Simulation summary

Al6PAs4Sb (space group P3m1, No. 156), lattice fixed to that of Ga6PAs4Sb | DFT-r2SCAN | computed band gap: 0.9 eV
Pt2VNb (space group P4/mmm, No. 123) | PET-OMat-S (machine-learned potential) | minimum optical phonon frequency ω_min at the Γ point (imaginary modes negative): 78.35 cm^-1